Calculated properties

Compound & Space group & Method & Result \\
\hline
La$_{2}$Pa$_{2}$O$_{7}$ & Fd$\bar{3}$m & r2SCAN + SOC & hole-band spin splitting 0.00 meV; k-linear spin-splitting coefficient of the valence band 0.00 eV Å; spin-orbit-induced spin splitting in the conduction band 0.00 meV; conduction-band spin-splitting coefficient α 0.00 eV Å \\
CsPaH2Br8 & P-1 & r2SCAN + SOC & hole-band spin splitting 0.00 meV; k-linear spin-splitting coefficient of the valence band 0.00 eV Å; spin-orbit-induced spin splitting in the conduction band 0.00 meV; conduction-band spin-splitting coefficient α 0.00 eV Å \\
Li$_{6}$AsS$_{5}$At & P1 & r2SCAN + SOC & hole-band spin splitting 1 meV; k-linear spin-splitting coefficient of the valence band 0.07 eV Å; spin-orbit-induced spin splitting in the conduction band 0.00 meV \\
Ca$_{4}$PtO$_{6}$ & R$\bar{3}$c & r2SCAN + SOC & hole-band spin splitting 0.00 meV; k-linear spin-splitting coefficient of the valence band 0.00 eV Å; spin-orbit-induced spin splitting in the conduction band 0.00 meV; conduction-band spin-splitting coefficient α 0.00 eV Å \\
SrSbF$_{5}$ & Pbcm & r2SCAN + SOC & hole-band spin splitting 0.00 meV; k-linear spin-splitting coefficient of the valence band 0.00 eV Å; spin-orbit-induced spin splitting in the conduction band 0.00 meV; conduction-band spin-splitting coefficient α 0.00 eV Å \\
SrWO4 & P21/c & r2SCAN + SOC & hole-band spin splitting 0.00 meV; k-linear spin-splitting coefficient of the valence band 0.00 eV Å; spin-orbit-induced spin splitting in the conduction band 0.00 meV; conduction-band spin-splitting coefficient α 0.00 eV Å \\
C9H6O4 & P21/c & r2SCAN + SOC & hole-band spin splitting 0.00 meV; k-linear spin-splitting coefficient of the valence band 0.00 eV Å; spin-orbit-induced spin splitting in the conduction band 0.00 meV; conduction-band spin-splitting coefficient α 0.00 eV Å \\
Rb$_{2}$Pd$_{3}$Se$_{4}$ & Fmmm & r2SCAN + SOC & hole-band spin splitting 0.00 meV; k-linear spin-splitting coefficient of the valence band 0.00 eV Å; spin-orbit-induced spin splitting in the conduction band 0.00 meV; conduction-band spin-splitting coefficient α 0.00 eV Å \\
C$_{20}$H$_{34}$N$_{4}$O$_{18}$U$_{2}$ & P$\bar{1}$ & r2SCAN + SOC & hole-band spin splitting 0.00 meV; k-linear spin-splitting coefficient of the valence band 0.00 eV Å; spin-orbit-induced spin splitting in the conduction band 0.00 meV; conduction-band spin-splitting coefficient α 0.00 eV Å \\
BaPdO3 & C2/m & r2SCAN + SOC & hole-band spin splitting 0.00 meV; k-linear spin-splitting coefficient of the valence band 0.00 eV Å; spin-orbit-induced spin splitting in the conduction band 0.00 meV; conduction-band spin-splitting coefficient α 0.00 eV Å \\
Na$_{2}$Ba(SeO$_{3}$)$_{2}$ & P$\bar{1}$ & r2SCAN + SOC & hole-band spin splitting 0.00 meV; k-linear spin-splitting coefficient of the valence band 0.00 eV Å; spin-orbit-induced spin splitting in the conduction band 0.00 meV; conduction-band spin-splitting coefficient α 0.00 eV Å \\
CsKSnI4 & I4mm & r2SCAN + SOC & hole-band spin splitting 4 meV; k-linear spin-splitting coefficient of the valence band 0.58 eV Å; spin-orbit-induced spin splitting in the conduction band 4 meV; conduction-band spin-splitting coefficient α 0.55 eV Å \\
C$_{14}$H$_{11}$NO$_{2}$ & P$\bar{1}$ & r2SCAN + SOC & hole-band spin splitting 0.00 meV; k-linear spin-splitting coefficient of the valence band 0.00 eV Å; spin-orbit-induced spin splitting in the conduction band 0.00 meV; conduction-band spin-splitting coefficient α 0.00 eV Å \\
Sb$_{3}$O$_{4}$Cl & P2/c & r2SCAN + SOC & hole-band spin splitting 0.00 meV; k-linear spin-splitting coefficient of the valence band 0.00 eV Å; spin-orbit-induced spin splitting in the conduction band 0.00 meV; conduction-band spin-splitting coefficient α 0.00 eV Å \\
La$_{4}$O$_{4}$S$_{3}$ & Amm2 & r2SCAN + SOC & hole-band spin splitting 0.00 meV; spin-orbit-induced spin splitting in the conduction band 0.00 meV; conduction-band spin-splitting coefficient α 0.06 eV Å \\
BaMgP$_{2}$O$_{7}$ & P2$_{1}$/c & r2SCAN + SOC & hole-band spin splitting 0.00 meV; k-linear spin-splitting coefficient of the valence band 0.00 eV Å; spin-orbit-induced spin splitting in the conduction band 0.00 meV; conduction-band spin-splitting coefficient α 0.00 eV Å \\